Computed values

## subsurface P interstitial in Ru(10-11), 1.5 P atoms/nm², most stable site 2.15 to 4.3 Å deep
rev-vdW-DF2 results
remark: metastable, as a structure with a displaced host atom lies over 1 eV lower
height of P above the clean surface's top atoms: -3.06 Å
distance from P to the nearest Ru: 2.16 Å
Bader charge of P: 0.17 e

## atomic P on the Sc-terminated ScSi(010) surface, axes c < a < b, 1.7 P atoms/nm², most stable site
rev-vdW-DF2 results
height of P above the clean surface's top atoms: 1.40 Å
distance from P to the nearest Si: 2.21 Å
Bader charge of P: -1.50 e

## subsurface interstitial P under the Si-terminated TaSi2(10-12) surface, 1.0 P atoms/nm², most stable site up to 2.15 Å deep
rev-vdW-DF2 results
remark: a host atom moved far off its site; metastable, as a structure with a displaced host atom lies over 1 eV lower
height of P above the clean surface's top atoms: -2.25 Å
distance from P to the nearest Si: 2.25 Å
distance from P to the nearest Ta: 2.32 Å
Bader charge of P: -1.36 e

## P in place of one Ti atom 4.2 Å below the TiN(100) surface
rev-vdW-DF2 results
height of P above the clean surface's top atoms: -4.49 Å
displacement of P from the lattice site: 0.32 Å
distance from P to the nearest N: 1.76 Å
Bader charge of P: 1.99 e
largest displacement of a host atom: 0.19 Å